| compound | space group | system | theory | remark | smallest eigenvalue of the on-site force-constant matrix of Sr [eV/Å²] | on-site IFC of Sr (intermediate axis) [eV/Å²] | on-site IFC of Sr (stiffest axis) [eV/Å²] |
|---|---|---|---|---|---|---|---|
| cubic indium sesquioxide | - | Sr$_{In}$, S$_{6}$ site of the In sublattice, net charge -1 | DFT-PBEsol | - | 5.6 | 13.4 | 13.4 |
| zinc-blende GaAs | F-43m | Sr on Ga's site, charge -1, Sr relaxed off the site | DFT-PBEsol | from a small supercell, whose images affect the defect strongly; rough, as an atom is too loosely held to be harmonic | 4.3 | 4.3 | 9.1 |